Computed values

Calculations on SrMgF4 (space group Cmc21, orthorhombic) (+1% biaxial strain in the (001) plane) with PBE yield a unit-cell edge length a of 4.013 angstrom, a b lattice parameter of 14.89 angstrom, a c of 5.643 angstrom, a density of 3.703 g/cm^3, a mean nearest-neighbor separation of 2.078 angstrom and a shortest Sr–neighbor distance in the first coordination shell of 2.489 angstrom. Measurements on unstrained SrMgF4 (Cmcm) find a density of 3.9 g/cm³ (X-ray density, X-ray powder diffraction).